DFT results

CsTiTe2 [C2/c] by r²SCAN (remark: the magnetic order is undecided) -> net magnetic moment μ 0.25 μ_B/atom
GdNiIr4 [P-6m2] by r²SCAN -> net magnetic moment μ 1.15 μ_B/atom
SrLaDyMgS5 [Cmc21] by GGA-PBE (remark: 4f moments left out) -> net magnetic moment μ 0.00 μ_B/atom
Ta6Ga2CN [Fm-3m] by r²SCAN -> maximum local magnetic moment 0.08 μB, saturation magnetization 0.11 T, magnitude of the spin polarisation P at the Fermi energy 1 %, magnetic energy difference ΔE = E_other − EFM (lowest-energy other order) 3 meV per magnetic atom
ordered BeTe0.5Se0.5 [I-42d] by r2SCAN+rVV10 -> volumetric mass density 4.75 g/cc, decomposition energy ΔEd (compound minus competing phases) 27 meV/atom, E_coh per atom 3.92 eV/atom
K2C2O4 [Pbam] by r2SCAN+rVV10 -> volumetric mass density 2.50 g/cc, E_coh per atom 5.30 eV/atom
TiTa2Os2 [I4/mmm] by GGA-PBE -> formation energy per atom -0.45 eV/atom
trinickel silicide [I-4] by r²SCAN -> formation energy per atom -0.36 eV/atom; vs lab value: Ni3Si (Pm-3m): formation enthalpy = -0.386 eV/atom (298 K)
LaSbO3 [P21/c] by r2SCAN+rVV10 -> net magnetic moment μ 0.00 μ_B/atom
NaTl2FeO6 [P21/c] by r2SCAN+U -> volumetric mass density 8.12 g/cc, decomposition energy ΔEd (compound minus competing phases) 103 meV/atom
Li4CuCl5 [P2/c] by r²SCAN -> volumetric mass density 2.51 g/cc, E_coh per atom 3.42 eV/atom
rubidium perchlorate [P4/nbm] by HSE -> computed energy band gap 7.29 eV